First-principles data

At the RPBE//rev-vdW-DF2 level, AlH3(N(CH3)3) adsorbed on Ir(111) precovered with 3.1 acac per nm² (1.61 nm² cell, acac: acetylacetonate) (remark: the same calculation in rev-vdW-DF2 missed its lab check on clean surfaces; a bond is so stretched that an adsorbate may be little more than its pieces; the layer rearranges into a higher form than its reference, and a lower one may exist; an adsorbed state may be short-lived; it may split as it lands; the layer has a lower arrangement that the search missed; the search may have missed a lower arrangement of the layer) shows an adsorbate binding energy (negative = attractive) of -1.21 eV.

At the r²SCAN on HSE06 geometries level, Si on B's site next to a vacancy of N in h-BN (P63/mmc) (at the measured lattice, charge -1, spin 1/2, about C2 symmetry, nucleus: N with 3 B at 1.40 to 1.44 Å, 2.76 Å from the atom with the most spin, mean of 2 alike) shows an e²Qq/h (¹⁴N) of 0.65 MHz and an integrated spin magnetization in the atom's Voronoi volume of 0.020 electrons.

At the r²SCAN on HSE06 geometries level, a vacancy–Ga defect pair (VMg–GaMg) in MgO (charge 0, spin 1/2, about Cs symmetry, nucleus: O with 6 Mg at 2.08 to 2.15 Å, 2.95 Å from the atom with the most spin) (remark: HSE06, which gave the structure, may spread the hole too far; in a test radical the isotropic part was over 25% off the all-electron value) shows a ¹⁷O Fermi contact term of -2.69 MHz and an anisotropic ¹⁷O hyperfine coupling constant b (A∥ = a + 2b) of -4.64 MHz.

According to r²SCAN+rVV10//rev-vdW-DF2, the elementary step HCOOH* → COOH* + H* on C6H6-covered Mo(110) with 1.7 preadsorbed C6H6 per nm² (1.75 nm² cell) (remark: not checked against measurements) has an energy change of the surface reaction, each species adsorbed on its own of -0.54 eV.